Computed values

| formula | system | functional | remark | reaction energy for dissociation at 0 K [eV] |
|---|---|---|---|---|
| the gas-phase dissociation Sn(OH)4⁻ → Sn(OH)3⁻ + OH | - | ωB97M-V//ωB97X-D3(BJ) | not checked against measurements | 1.79 |
| unimolecular decomposition Mo(SiH₃)F₅⁻ → SiH₃ + MoF₅⁻ in vacuum | - | ωB97M-V//ωB97X-D3(BJ) | not checked against measurements | 1.27 |
| the gas-phase dissociation CFI⁺ → CF + I⁺ | - | ωB97M-V//ωB97X-D3(BJ) | not checked against measurements | 2.85 |
| the gas-phase dissociation GeOCl⁺ → GeCl⁺ + O | - | ωB97M-V//ωB97X-D3(BJ) | not checked against measurements | 1.73 |
| gas-phase fragmentation of YCl₂(NCO)⁺ to Cl⁺ and neutral YCl(NCO) | - | ωB97M-V//ωB97X-D3(BJ) | not checked against measurements | 8.00 |
| the gas-phase dissociation RhMeF2⁺ → RhF2⁺ + CH3 | - | ωB97M-V//ωB97X-D3(BJ) | not checked against measurements | 2.50 |
| gas-phase dissociation GeH2(vinyl)⁺ → GeH2⁺ (as loosely held pieces) + C2H3 | - | ωB97M-V//ωB97X-D3(BJ) | not checked against measurements | 4.15 |
| the gas-phase dissociation BI⁺ → B⁺ + I | - | ωB97M-V//ωB97X-D3(BJ) | not checked against measurements | 2.32 |
| the gas-phase dissociation Si(OH)2(OMe)2⁺ → Si(OH)(OMe)2 + OH⁺ | - | ωB97M-V//ωB97X-D3(BJ) | not checked against measurements | 9.12 |
| gas-phase reaction SiHClBrI⁻ → SiHBrI + Cl⁻ | - | ωB97M-V//ωB97X-D3(BJ) | not checked against measurements | 2.10 |
| the gas-phase dissociation SiMe2(NMe2)⁻ → SiMe2 + NMe2⁻ | - | ωB97M-V//ωB97X-D3(BJ) | not checked against measurements | 3.21 |
| gas-phase fragmentation of SiHFClI⁺ to I⁺ and neutral SiHFCl | - | ωB97M-V//ωB97X-D3(BJ) | not checked against measurements | 3.75 |
| gas-phase dissociation Co(acac)2⁺ → Co(acac) + acac⁺ (rearranged) | acac: acetylacetonato | ωB97M-V//ωB97X-D3(BJ) | not checked against measurements | 5.08 |
| gas-phase dissociation BHEt2⁺ → BHEt + C2H5⁺ | - | ωB97M-V//ωB97X-D3(BJ) | not checked against measurements | 2.77 |
| gas-phase dissociation InHEt⁺ → InH + C2H5⁺ | - | ωB97M-V//ωB97X-D3(BJ) | not checked against measurements | 2.79 |
| gas-phase reaction NbF₅(NH₃)⁻ → NbF₄(NH₃) + F⁻ | - | ωB97M-V//ωB97X-D3(BJ) | not checked against measurements | 3.44 |
| gas-phase dissociation ZrMeF2⁻ → ZrMeF + F⁻ | - | ωB97M-V//ωB97X-D3(BJ) | not checked against measurements; a ground state's spin is unsure | 4.44 |
| gas-phase dissociation Ge(OMe)2⁺ (rearranged) → Ge(OMe)⁺ + OCH3 | - | ωB97M-V//ωB97X-D3(BJ) | not checked against measurements | 1.45 |
| gas-phase dissociation AlH3(SMe2)⁺ → AlH3⁺ + Me2S | - | ωB97M-V//ωB97X-D3(BJ) | not checked against measurements | 2.41 |
| GeCl₂ + NH₃⁺ product channel in the gas-phase dissociation of GeCl₂(NH₃)⁺ | - | ωB97M-V//ωB97X-D3(BJ) | not checked against measurements | 2.28 |
| gas-phase dissociation GaMe3(OH2)⁺ → GaMe2(OH2)⁺ + CH3 | - | ωB97M-V//ωB97X-D3(BJ) | not checked against measurements | 0.43 |
| gas-phase dissociation Ru(dmbd)(CO)⁺ → Ru(CO)⁺ + dmbd | dmbd: 2,3-dimethylbutadiene | ωB97M-V//ωB97X-D3(BJ) | not checked against measurements; far from the other functionals | 3.30 |
| gas-phase fragmentation of TaCl₃I⁺ to Cl⁺ and neutral TaCl₂I | - | ωB97M-V//ωB97X-D3(BJ) | not checked against measurements; a ground state's spin is unsure | 10.26 |
| the gas-phase dissociation WF5(OH)⁻ → WF4(OH) + F⁻ | - | ωB97M-V//ωB97X-D3(BJ) | not checked against measurements | 4.18 |
| the gas-phase dissociation NiCl⁺ → Ni + Cl⁺ | - | ωB97M-V//ωB97X-D3(BJ) | not checked against measurements; the double hybrid and the other functionals disagree | 7.77 |
| the gas-phase dissociation ZnCl(hfac)⁻ → Zn(hfac) + Cl⁻ | hfac: hexafluoroacetylacetonato | ωB97M-V//ωB97X-D3(BJ) | not checked against measurements | 3.12 |
| the gas-phase dissociation HNiPr2⁺ → CH3CHNHCH(CH3)2 + CH3⁺ | parent molecule: diisopropylamine | ωB97M-V//ωB97X-D3(BJ) | not checked against measurements | 5.40 |
| the gas-phase dissociation BF(OH)⁻ → B(OH) + F⁻ | - | ωB97M-V//ωB97X-D3(BJ) | not checked against measurements | 2.47 |
| gas-phase fragmentation of CBr₂⁺ to Br⁺ and neutral CBr | - | ωB97M-V//ωB97X-D3(BJ) | not checked against measurements | 5.54 |
| gas-phase dissociation YHEt2⁺ (rearranged) → YEt2⁺ + H | - | ωB97M-V//ωB97X-D3(BJ) | not checked against measurements | 0.97 |
| gas-phase dissociation Ru(MeCp)(dmpd)⁻ (rearranged) → Ru(MeCp)⁻ + dmpd | dmpd: 2,4-dimethylpentadienyl | ωB97M-V//ωB97X-D3(BJ) | not checked against measurements; a ground state's spin is unsure; the ion is at best metastable | 4.21 |
| gas-phase dissociation InMe2(SMe)⁻ → InMe2⁻ + SMe | - | ωB97M-V//ωB97X-D3(BJ) | not checked against measurements | 2.45 |